DFT results

Formula & Symmetry & Case & Method & Remark & Result \\
\hline
fluorinated β-Ga2O3(010), with 2.9 terminal F and 8.7 bridging F per nm² & - & etch step HCl(g) → Cl (on 1 Ga) + H (on 1 O) (HCl splitting its H-Cl bond, starting over Ga and O), 1.37 nm² cell & HSE06-D3(BJ)//r2SCAN+rVV10 & the surface is metastable, as it has a lower form & theoretical gap of the thin slab with its surface states (before the step) 4.51 eV; highest occupied level of the slab (before the step, relative to vacuum) -9.85 eV; lowest unoccupied level of the slab (before the step, relative to vacuum) -5.34 eV; theoretical gap of the thin slab with its surface states (at the transition state) 4.48 eV; theoretical gap of the thin slab with its surface states (with the products adsorbed) 3.63 eV \\
indium gallium zinc oxide & P2/m, #10 & ($\mathrm{W_{In}}$–$\mathrm{Mg_{Zn}}$) defect complex, Ga and Zn ordered in rows, charge +2, spin 1/2, on the In site with 6 O at a mean 2.19 Å, about C1 symmetry, nucleus: O with 1 W at 2.01 Å, 1 Zn at 2.06 Å and 2 In at 2.22 to 2.24 Å, 2.01 Å from the atom with the most spin, the higher in isotropic coupling's size of 2 such & DD-PBE0 on HSE06 geometries & sensitive to the k-mesh & isotropic ¹⁷O hyperfine coupling a -4.03 MHz; axial ¹⁷O hyperfine coupling b (A∥ = a + 2b) -5.26 MHz; quadrupole coupling eQVzz/h of ¹⁷O -0.93 MHz; net spin on the atom (in its Voronoi cell) 0.043 electrons \\
amorphous SiO2 with one OH group to six Si (modelled as Si36O75H6) & - & reaction Si-OH + H2S → Si-SH + H2O of one molecule with one Si-OH bond, at one 1.62 Å bond picked for a low product, with the attacked Si bonded to 4 O, and the leaving O to 1 H and 1 Si at an angle of 118° to the bond & r2SCAN+rVV10 & the glass is a bond-switching model & zero-point correction to the energy of the molecule beside the bond before it reacts (relative to the free gas and the empty glass) 0.05 eV; zero-point correction to the transition-state energy (relative to the free gas and the empty glass) 0.04 eV; zero-point correction to the reaction energy (from the free gas and the empty glass, with the by-product removed to the gas) 0.04 eV \\
gallium zinc oxide (amorphous, 5 Ga per 1 Zn) & - & Ga atom (bonded to 5 O; 3.23 Å from the defect) at an O vacancy with one H 2.2 Å away (charge -1; as H on metal; the missing O was bonded to 2 Ga and 1 Zn; the metals nearest to the vacant site are Ga at 1.4 Å, Ga at 1.6 Å, Zn at 2.4 Å, Ga at 2.7 Å and Zn at 3.1 Å) & LAK on r2SCAN geometries & such values missed their lab check; a learned potential made the glass; metals trap two of the electrons & quadrupole coupling C_Q of ⁷¹Ga 14.1 MHz \\
hydroxylated monoclinic HfO2(001), with 7.6 bridging OH per nm² & - & band of the Hf-Cl stretch of Cl bonded to Hf (one mode per cell) at the reacting site after the step O-H* + (O)2HfCl2* → (O)3HfCl* + HCl (earlier: HfCl4 binds at O-H and loses Cl as HCl, then the grafted group loses Cl as HCl to another O-H; one surface proton had also moved), 1.1 nm² cell & GGA-PBEsol & such values missed their lab check in r2SCAN+rVV10; the product may have lower forms & harmonic wavenumber 368 cm-1 \\
α-quartz silicon(IV) oxide & - & ($\mathrm{F_{i}}$–$\mathrm{Zr_{Si}}$) defect complex, most stable configuration of each charge state & r2SCAN meta-GGA & not checked against measurements & relaxation volume (charge -1, Fermi level at the valence band top) 44.1 Å³; relaxation volume (charge -1, Fermi level at the conduction band bottom) 29.2 Å³; slope of the formation energy with tensile biaxial strain in the (001) plane (charge -1, Fermi level at the valence band top) -239 meV/%; slope of the formation energy with tensile strain under uniaxial stress along [100] (charge -1, Fermi level at the valence band top, minimum over orientations) -142 meV/%; slope of the formation energy with tensile strain under uniaxial stress along [100] (charge -1, Fermi level at the valence band top, maximum over orientations) -57 meV/% \\
layered hexagonal AlN co-doped with 8.33 cat% Mg and 8.33 cat% Hf, held flat & - & epitaxially strained to the (0001) plane of the wurtzite phase at -1% biaxial strain, single Al$_{40}$Mg$_4$Hf$_4$N$_{48}$ SQS & r2SCAN+rVV10 & - & mean Bader charge of Al 2.52 e; mean Bader charge of Mg 1.70 e; mean Bader charge of Hf 2.32 e; mean Bader charge of N -2.44 e \\
abstraction reaction Ta(CH$_3$)$_3$Cl$_2$ + CF$_3$ → Ta(CH$_2$)(CH$_3$)$_2$Cl$_2$ + CHF$_3$ in the gas phase & - & - & PBE0-D3(BJ)//ωB97X-D3(BJ) & the same calculation in ωB97M-V missed its lab check on activation energies & activation enthalpy at 298 K (from separated reactants, doublet path) 18.0 kJ/mol \\
hafnium zirconate & Pc, #7 & ($\mathrm{La_{Zr}}$–$\mathrm{Al_{Zr}}$) defect complex, polar orthorhombic phase, Hf and Zr in alternate (001) planes, charge -1, spin 1/2, about C1 symmetry, nucleus: La with 8 O at 2.31 to 2.90 Å, part of the defect, 4.48 Å from the atom with the most spin & r2SCAN on HSE06 geometries & this charge is never the stable one; the isotropic part lacks core polarization & isotropic ¹³⁹La hyperfine coupling a 83.1 MHz; axial ¹³⁹La hyperfine coupling b (A∥ = a + 2b) 24.8 MHz \\
a free-standing (010) film of 6 cation layers cut from polar orthorhombic (Pca21) ZrO2 & - & polar axis c, 2×1 cell, bare, doped with 2 N for O and 1 O vacancy per 54 Å² cell, dopants in the outermost cation layer & r2SCAN+rVV10 & not checked against measurements & solution energy (taking up NH3 and giving off H2O) 2.607 eV per N; change on doping in the vacuum-level step (face near the dopants minus far face) -1.05 eV \\
aluminium nitride & - & $\mathrm{Pt_{Al}}$ defect, charge -1, spin 1, about Cs symmetry, nucleus: Al with 4 N at 1.89 to 1.90 Å, 4.95 Å from the atom with the most spin & HSE06 hybrid DFT & - & quadrupole coupling eQVzz/h of ²⁷Al 1.36 MHz; field-gradient asymmetry η 0.04; net spin on the atom (in its Voronoi cell) 0.007 electrons; net s spin on the atom (in its PAW sphere) 0.002 electrons; net p spin on the atom (in its PAW sphere) 0.003 electrons; net d spin on the atom (in its PAW sphere) 0.001 electrons \\
free-standing GaS monolayer with As at the Ga site & - & - & HSE06 hybrid DFT & a charge is only barely stable; such values missed their lab check & transition level above valence band (-1/-2) 3.15 eV; transition level below conduction band (-1/-2) 0.09 eV; transition level relative to the vacuum level (-1/-2) -3.63 eV \\
gallium(III) antimonide & - & $\mathrm{Va_{Ga}}$ defect, M$_{tot}$ = 1 μ_B at q = -2, M$_{tot}$ = 0 μ_B at q = -3 & HSE06 hybrid DFT & - & transition level above valence band (-2/-3) 0.45 eV; transition level below conduction band (-2/-3) 0.32 eV \\
abstraction reaction Co(TMEDA)Cl$_2$ + OH -> Co(CH$_3$N(CH$_3$)CH$_2$CHN(CH$_3$)CH$_3$)Cl$_2$ + H$_2$O (gas phase) & - & tmeda: tetramethylethylenediamine & ωB97X-D3(BJ) & spin-contaminated & reaction entropy at 298 K and 1 bar 23.6 J/(mol K); zero-point contribution to the reaction enthalpy -2.8 kJ/mol \\
amorphous indium gallium zinc oxide with an atomic ratio of In:Ga:Zn = 5:1:3 & - & In atom (bonded to 6 O; 3.98 Å from the defect) at interstitial H (charge -1; as H on metal; nearest metals Zn at 1.7 Å, In at 1.9 Å, In at 2.7 Å, In at 3.3 Å and Ga at 3.3 Å) & r2SCAN meta-GGA & such values missed their lab check, which had only other elements; a learned potential made the glass; usually not the lowest form at this charge & quadrupole coupling C_Q of ¹¹⁵In 92 MHz; field-gradient asymmetry η 0.76 \\
(CH$_3$)$_3$CNH$_2$* → CH$_3$C(CH$_2$)(CH$_3$)NH$_2$* + H* on Ru(0001) precovered with 1.3 dmbd nm⁻² & - & 1.59 nm² cell, dmbd: 2,3-dimethylbutadiene & harmonic transition-state theory on rev-vdW-DF2 & this method missed its lab check on clean surfaces' barriers; any barrier to entering the layer is left out; may be too fast, as any rise to the separated fragments isn't counted & log10 of the reaction probability per collision from the gas (300 °C, if the layer doesn't block it) 0.0 \\